First-principles data

* on Ru(10-15), the step Ru(cyclo-CCHCHCHCH)(C2H5)(CO)2(a) → Ru(C2H5)(CO)2(a) + cyclo-CCHCHCHCH(a): r²SCAN+rVV10//rev-vdW-DF2 (remark: this method puts whole depositions too far uphill) surface reaction energy ΔE, each adsorbate in its own cell -0.80 eV
* a free-standing (100) film of 8 cation layers cut from tetragonal (P42/nmc) HfO2, indexed on a 3.6 × 3.6 × 5.2 Å cell, with 1 × (O added as a peroxide) on each face per 37 Å² cell: r²SCAN+rVV10 (remark: not checked against measurements; it may have no barrier to the lower form; only metastable) CN_eff (cation layer 1 from the surface, two-face average) 5.7, CN_eff (cation layer 2 from the surface, two-face average) 7.2, CN_eff (cation layer 3 from the surface, two-face average) 7.1, CN_eff (cation layer 4 from the surface, two-face average) 6.8
* IGZO (space group P2/m), Mn_Ga, with its cations ordered, net spin 3 μB at charge +1 and 4 μB at charge 0: r2SCAN (remark: such barriers missed their lab check, and real ones can be far lower) Eb,n (classical, CC diagram, q = +1 before capture) 0.00 eV
* Mn at the Σ3 symmetric tilt GB (coherent twin, plane (112), axis [1-10]) in bcc Mo, substituting for Mo, 2.74 solute atoms per nm²: LDA + Landauer transport (remark: the same calculation in r2SCAN missed its lab check on pure metals' clean boundaries; the functionals differ widely on the added resistance; what a magnetic solute adds depends strongly on the functional; the functionals differ on the solute's moment; may not be converged) segregation-induced change in GB specific resistance 0.054 fΩ m², RA 0.692 fΩ m², mean reflection coefficient for electrons 46.5 %, areal Landauer conductance 0.6715 ×10¹⁵ S/m²
* α-quartz silica (space group P3221), nearest-neighbor F_O–C_Si pair, charge 0, spin 1/2, about C1 symmetry, nucleus: F with 1 Si at 1.58 Å, part of the defect, 2.85 Å from the atom with the most spin: HSE06 (remark: in a test radical the isotropic part was over 25% off the all-electron value) ¹⁹F isotropic hyperfine interaction A_iso 20.3 MHz, anisotropic ¹⁹F hyperfine constant b (A∥ = a + 2b) 2.32 MHz
* bare Si(100), with buckled dimers (p(2×2)), Cl atom (bonded to Ta; Cl-Ta 2.30 Å) of intact adsorbed TaCl5, coverage 0.85 per nm²: r²SCAN ΔSCF on r²SCAN+rVV10 geometries (remark: its lab check passed, but had no case like this; partly dissociated, with a bond stretched by over 18%; at best metastable, as a reacted form is lower; less sure, as electrons probably drifted into a level that the hole pulls down; a charge-transfer final state, so the main line may lie higher) Cl 2p3/2 core-electron binding energy (CEBE) from the adsorbate-free substrate's vacuum level on a scale anchored to one measured line 204.19 eV
* dangling bond on a Ga atom back-bonded to two As and one O, near the interface between Al2O3 and In0.5Ga0.5As(001) terminated by cations, 0.4 Å into the In0.5Ga0.5As from interface 1, the upper cation-terminated (001) face of In0.5Ga0.5As against Al2O3: HSE06 (remark: one site in one model) total spin moment in charge state 0 1 Bohr magnetons, d_min of the Ga atom (bond to O, q = 0) 1.915 Å, IAO atomic charge of Ga for the defect in charge state 0 0.38 e, maximum Hirshfeld spin moment on a single atom (Ga), charge state 0 0.42 Bohr magnetons